Simulation summary

According to r²SCAN+rVV10, CuBiBaTe3 [P21/m] has a slope of Eg versus pressure of 49.9 meV/GPa, a theoretical band-gap deformation potential dE_g/d ln V of -1.76 eV, a theoretical logarithmic volume derivative of the minimum direct bandgap of -1.96 eV and a bulk modulus (K) of 35.2 GPa.

At the r²SCAN+rVV10 level, Sn2P2Se6 [Pc] shows a slope of Eg versus pressure of -154 meV/GPa, a theoretical band-gap deformation potential dE_g/d ln V of 3.22 eV, a theoretical logarithmic volume derivative of the minimum direct bandgap of 2.87 eV and a bulk modulus (K) of 20.9 GPa.

According to r²SCAN+U, CaMo2O10P2 [C2/c] has a slope of Eg versus pressure of -33.9 meV/GPa, a theoretical band-gap deformation potential dE_g/d ln V of 4.16 eV, a theoretical logarithmic volume derivative of the minimum direct bandgap of 3.76 eV, a log-log slope of magnetic moment versus volume of 0.16 and a bulk modulus (K) of 123 GPa.

According to r²SCAN, RuAg2F6 [P4/mnc] has a slope of Eg versus pressure of -45.5 meV/GPa, a theoretical band-gap deformation potential dE_g/d ln V of 0.68 eV, a theoretical logarithmic volume derivative of the minimum direct bandgap of 0.59 eV, a log-log slope of magnetic moment versus volume of 0.01 and a bulk modulus (K) of 15.0 GPa.

At the r²SCAN+U level, VMnNaO4 [Pnma] shows a slope of Eg versus pressure of -41.9 meV/GPa, a theoretical band-gap deformation potential dE_g/d ln V of 3.59 eV, a theoretical logarithmic volume derivative of the minimum direct bandgap of 3.70 eV, a log-log slope of magnetic moment versus volume of 0.10 and a bulk modulus (K) of 85.6 GPa.

At the r²SCAN+rVV10 level, Nb3Tl2Br9 [C2/m] shows a slope of Eg versus pressure of -41.7 meV/GPa, a theoretical band-gap deformation potential dE_g/d ln V of 0.87 eV, a theoretical logarithmic volume derivative of the minimum direct bandgap of 0.79 eV and a bulk modulus (K) of 20.9 GPa.

According to r²SCAN, K3ScP2O8 [P-3] has a slope of Eg versus pressure of 30.3 meV/GPa, a theoretical band-gap deformation potential dE_g/d ln V of -1.80 eV, a theoretical logarithmic volume derivative of the minimum direct bandgap of -2.07 eV and a bulk modulus (K) of 59.3 GPa.

At the r²SCAN+rVV10 level, SnSr2BaSe4 [Imma] shows a slope of Eg versus pressure of -1.9 meV/GPa, a theoretical band-gap deformation potential dE_g/d ln V of 0.09 eV, a theoretical logarithmic volume derivative of the minimum direct bandgap of 0.09 eV and a bulk modulus (K) of 46.7 GPa.

At the r²SCAN+rVV10 level, GaAgTeSe [Cc] shows a slope of Eg versus pressure of 59.0 meV/GPa, a theoretical band-gap deformation potential dE_g/d ln V of -3.21 eV, a theoretical logarithmic volume derivative of the minimum direct bandgap of -3.21 eV and a bulk modulus (K) of 54.5 GPa.

According to r²SCAN+U, VLaF5 [C2/c] has a slope of Eg versus pressure of -5.4 meV/GPa, a theoretical band-gap deformation potential dE_g/d ln V of 0.43 eV, a theoretical logarithmic volume derivative of the minimum direct bandgap of 0.37 eV, a log-log slope of magnetic moment versus volume of 0.02 and a bulk modulus (K) of 80.3 GPa.

At the r²SCAN+rVV10 level, C6H8AgBrN2 [P21/c] shows a slope of Eg versus pressure of -120 meV/GPa, a theoretical band-gap deformation potential dE_g/d ln V of 1.82 eV, a theoretical logarithmic volume derivative of the minimum direct bandgap of 1.82 eV and a bulk modulus (K) of 15.2 GPa.

At the r²SCAN+rVV10 level, CdC10N2H8I2 [Cmmm] shows a slope of Eg versus pressure of -153 meV/GPa, a theoretical band-gap deformation potential dE_g/d ln V of 2.25 eV, a theoretical logarithmic volume derivative of the minimum direct bandgap of 0.27 eV and a bulk modulus (K) of 14.7 GPa.